[HSE06] AgClCoCs₂I₅ [No. 8]: alloy formation enthalpy from the P3̄m1 parent compounds Cs₂AgCoCl₆ and Cs₂AgCoI₆ = 5.117 meV atom⁻¹